Computed values

At the r²SCAN level, interstitial O at the asymmetric 35.4° grain boundary (1 -4 1)/(-11 -4 5) (Σ27) in fcc Rh (site ranked 1 of 146 from the most stable by a learned potential, 1.09 solute atoms per nm²) (remark: not checked against measurements) shows a segregation energy from its most stable site in bulk Rh (negative if bound) of -2.08 eV.